{"formula": "Ca2Cu4ZnGe3", "sg": "P-4m2, tetragonal", "xc": "DFT-r2SCAN", "remark": "metallic, and in good metals electrons carry most of the heat", "Pugh ratio (K/G)": 2.24, "longitudinal sound velocity [km/s]": 4.79, "vt [km/s]": 2.54, "average sound velocity [km/s]": 2.83, "θD [K]": 328, "theoretical minimum κL [W m-1 K-1]": 0.83}